DFT results

## Cu in Fm3̄m, Si-Ti complex formed by replacing two Cu atoms with one Si and one Ti, 108-atom host supercell
r2SCAN meta-GGA results
remark: this method missed its lab check on indium's pairs in Cu and Ag
binding energy (of the most stable configuration found, positive if they attract): 0.087 eV

## Mo in Im3̄m, Cu-S complex formed by replacing two Mo atoms with one Cu and one S, 108 sites, pair separation 2.36 Å, site-to-site distance 2.73 Å, zero shared host neighbours
PBEsol on rescaled r²SCAN geometries results
remark: the same calculation in r2SCAN missed its lab check on indium's pairs in Cu and Ag; may not be converged with the k-mesh
binding energy (positive if they attract): -0.057 eV

## single Re atom on freestanding 1H-phase WSe₂ monolayer with both Se atoms removed from each of two neighbouring columns
RPBE on r²SCAN+rVV10 geometries results
remark: the same calculation in r2SCAN+rVV10 missed its lab check; at its deepest site the atom has taken the place of one W, which it pushed off
binding energy (at its deepest site, against the free atom, positive if bound): 4.74 eV
energy relative to an adatom on the pristine sheet (at its deepest site): -4.67 eV

## Ru in P63/mmc, Al-F complex (substitutional Al and off-center substitutional F on two Ru sites), 96-site supercell, pair separation 1.83 Å, lattice-site separation 2.71 Å, 3 common host neighbors, F coordinated by 4 Ru
PBEsol on rescaled r²SCAN geometries results
remark: the same calculation in r2SCAN missed its lab check on indium's pairs in Cu and Ag; may include binding to the vacancy beside F; the interaction reaches far, so further shells and periodic images may matter
binding energy (positive if they attract): 0.658 eV

## Sr adatom on a free-standing 1H-MoTe₂ monolayer with a V_Te2 column vacancy (top and bottom Te of the same column missing)
r²SCAN+rVV10 results
remark: this method missed its lab check
binding energy (at its deepest site, against the free atom, positive if bound): 4.14 eV
energy relative to the free atom (at the transition state for passing through): -2.28 eV
energy relative to bulk Sr (at its deepest site): -2.16 eV
energy relative to bulk Sr (at the transition state for passing through): -0.30 eV
energy relative to an adatom on the pristine sheet (at its deepest site): -2.71 eV
energy relative to an adatom on the pristine sheet (at the transition state for passing through): -0.86 eV

## one Sn atom on free-standing monolayer 1H-WS2 with a vacancy of one W and all its six S neighbours
r²SCAN+rVV10 results
remark: this method missed its lab check; the empty opening is metastable
binding energy (at its deepest site, against the free atom, positive if bound): 7.82 eV
energy relative to bulk Sn (at its deepest site): -4.43 eV
energy relative to an adatom on the pristine sheet (at its deepest site): -6.81 eV

## Ni1 Si1 in Pnma, nitrogen-oxygen complex with each atom occupying its own nickel vacancy in an off-centre position, MnP-type structure, 96-site supercell, pair separation 4.03 Å (ideal site separation 2.69 Å), no shared host neighbours, N coordinated by 3 Si and 1 Ni, O by 3 Si
PBEsol on rescaled r²SCAN geometries results
remark: not checked against measurements; may include binding to the vacancies beside the guests; the interaction reaches far, so further shells and periodic images may matter
binding energy (positive if they attract): -0.102 eV

## single Pb atom on free-standing monolayer 1H-TaS₂ with one S of the top layer substituted by O
r²SCAN+rVV10 on rev-vdW-DF2 geometries results
remark: this method missed its lab check; noisy, as this method makes the sheet falsely magnetic
binding energy (at its deepest site, against the free atom, positive if bound): 3.64 eV
energy relative to the free atom (at the transition state for passing through): 1.55 eV
energy relative to an adatom on the pristine sheet (at its deepest site): -0.23 eV
energy relative to an adatom on the pristine sheet (at the transition state for passing through): 4.96 eV

## one Pb atom on free-standing monolayer 1H-MoS2 with O in place of one S of the upper face
HSE06+rVV10 on r²SCAN+rVV10 geometries results
remark: the same calculation in r2SCAN+rVV10 missed its lab check
binding energy (at its deepest site, against the free atom, positive if bound): 1.27 eV
energy relative to the free atom (at the transition state for passing through): 4.75 eV
energy relative to an adatom on the pristine sheet (at its deepest site): -0.16 eV
energy relative to an adatom on the pristine sheet (at the transition state for passing through): 5.85 eV

## Nb in Im-3m, H-N pair (interstitial H and interstitial N), 108-site supercell, 3.31 Å apart, sharing 1 host neighbour, H beside 4 Nb, N beside 6 Nb
RPBE on rescaled r²SCAN geometries results
remark: not checked against measurements; the interaction reaches far, so further shells and periodic images may matter
binding energy (positive if they attract): -0.112 eV

## single Br atom + free-standing monolayer h-BN with a 6-atom, one-ring pore and 6 rim atoms each terminated by one H
RPBE-D3(0) on r²SCAN+rVV10 geometries results
remark: barely checked against measurements
binding energy (at its deepest site, against the free atom, positive if bound): 0.61 eV
energy relative to ½ Br2 (at its deepest site): 0.51 eV
energy relative to an adatom on the pristine sheet (at its deepest site): -0.13 eV

## one Cs adatom on free-standing monolayer 1H-MoS₂ with one Mo replaced by Nb
HSE06+rVV10 on r²SCAN+rVV10 geometries results
remark: the same calculation in r2SCAN+rVV10 missed its lab check
binding energy (at its deepest site, against the free atom, positive if bound): 4.12 eV
energy relative to the free atom (at the transition state for passing through): 10.74 eV
energy relative to an adatom on the pristine sheet (at its deepest site): -1.94 eV
energy relative to an adatom on the pristine sheet (at the transition state for passing through): 12.92 eV